Calculated properties

1. rhombohedral NbLiS₃ [No. 167]: MACE-MPA-0 (machine-learned potential) single-crystal elastic constant C11 113.2 GPa, single-crystal elastic constant C12 62.91 GPa, single-crystal elastic constant C13 46.02 GPa, single-crystal elastic constant C33 87.56 GPa, single-crystal elastic constant C44 -21.57 GPa